{"formula": "SiOCH, modeled as methylated amorphous SiO2 with 2.8 Si-CH3 and 1.4 OH per nm²", "case": "HfCl4 adsorbed on a full inhibitor layer of acetic acid (bound by AcOH + OH* → C2H3O2* + H2O; 0.7 per nm²), 1.45 nm² cell, gas at 10 Pa", "xc": "transition-state theory on ωB97M-V//r2SCAN+rVV10", "remark": "not checked against measurements; one patch of a glass that a learned potential made; the slab may have a lower form; with estimated vibrations", "log10 of the equilibrium site occupancy (fraction of sites) by the intact molecule at 250 °C, neglecting reactions": -2.8}